Computed values

formula  symmetry  case  theory  result
Li2Pt3Cu2  Ibam  (010) surface  r²SCAN  surface energy σ 1.22 J/m^2
C12F10  Fdd2  -  r2SCAN+rVV10  magnetic moment 0.00 μB/atom
InSeBr  R3m  -  HSE06+D3  E_f -0.77 eV atom⁻¹
Ti13N16  I-43m  -  r²SCAN  cell volume per atom 10.2 Å^3/atom